At the PBEsol level, a (1 0 1)-oriented tetragonal AgAu surface (space group #123) (11.7 Å thick film) shows a WF of 4.9 eV.
According to PET-OMat-S (machine-learned potential), Nb on the Pt site (site 4 of 4) in trigonal ordered PtS0.75Se1.25 (space group #156) (1 out of 12) (remark: doubtful: it includes the strain energy of another functional's geometry) has a substitution energy E_sub of -0.5 eV.
According to PBEsol, an atomically thin sheet of NbWS4 has a WF of 6.0 eV.
At the PBEsol level, a (0 1 0)-oriented monoclinic InGaAl2P4 surface (space group #8) (9.9 Å thick film) shows an E_vac − E_CBM of 4.4 eV.
At the r²SCAN level, a (0001)-oriented C40 chromium disilicide surface (8.5 Å thick film) (remark: doubtful: it includes the strain energy of another functional's geometry) shows a specific surface energy of 2.0 J/m2.
According to PBEsol, an atomically thin sheet of 2H-tantalum disulfide (2-layer) has a density of states N(E) averaged over approximately EF ± 0.2 eV of 0.736 states/eV per atom.
At the PBE level, a (0 1 0)-oriented orthorhombic Sc4AlInN6 surface (space group #59) (4.7 Å thick film) shows a nearest-neighbor distance averaged over all atoms of 2.120 Å, a z_max − z_min of the slab's atomic positions of 2.974 Å and a min. internuclear distance of 2.061 Å.
According to r²SCAN, a neutral As vacancy (site 1 of 4) in Ga3AlAs4 (space group P3m1) (32-atom cell) (remark: doubtful: the moment doesn't fit the electron count, so bands are partly filled on this k-mesh) has a net magnetic moment of the simulation cell (spin only) of 0.890 μ_B and a largest local magnetic moment (spin contribution) of 0.061 μ_B.
At the PBEsol level, a (1 1 0)-oriented monoclinic W6C5 surface (space group #12) (13.1 Å thick film) shows a WF of 4.4 eV.
At the LDA level, Cl on the S site (site 2 of 2) in monoclinic Cd5S2SeTe2 (space group #8) (1 out of 6) (remark: doubtful) shows a net magnetic moment of the simulation cell (spin only) of 0.000 μ_B and a largest local magnetic moment (spin contribution) of 0.000 μ_B.
At the r²SCAN level, the (001) surface of rutile SnO2 (space group P42/mnm) (6.4 Å film) (remark: doubtful: it includes the strain energy of another functional's geometry) shows a specific surface energy of 2.0 J/m2.
According to r2SCAN+D3(BJ)-ATM, a (1 1 0)-oriented tetragonal ordered Mg0.6Zn0.4O surface (space group #139) (8.5 Å thick film) has an E_vac − E_CBM of 2.3 eV.
According to PBE+D3(BJ), an atomically thin sheet of orthorhombic ordered WS1.5Te0.5 (space group #31) (1 layer thick) (remark: doubtful) has an ionization potential (IP) of 5.8 eV.
According to WC, a (10-10)-oriented 2H-indium arsenide surface (11.2 Å thick film) (remark: doubtful: it includes the strain energy of another functional's geometry) has a specific surface energy of 0.5 J/m2. Experiment gives InAs (F-43m) a surface energy of 0.43 J/m² (single crystal, (110) face, indentation).
According to MACE-MPA-0+D3(BJ) (machine-learned potential), monoclinic TaVNb2O10 (space group #6) (remark: doubtful: it relaxed to a cell whose proportions differ from the given one's by over 8%) has an atomic volume of 16 Å3/atom.
At the PBEsol level, a neutral Fe antisite on the Pt site in L10 iron platinum (supercell of 32 atoms) shows a mean outward relaxation of the nearest neighbours around the defect of -0.030 Å and a largest atomic shift in the host crystal of 0.045 Å.